First-principles data

crystal & space group & system & functional & average nearest-neighbor distance [Å] & smallest first-neighbour distance of copper [Å] & distance from Cu to its farthest first-shell neighbor [Å] \\
\hline
IrCu2 & I4/mmm & -1.5% biaxial strain in the (110) plane, other dimensions held & PBEsol & 2.502 & 2.464 & 2.614 \\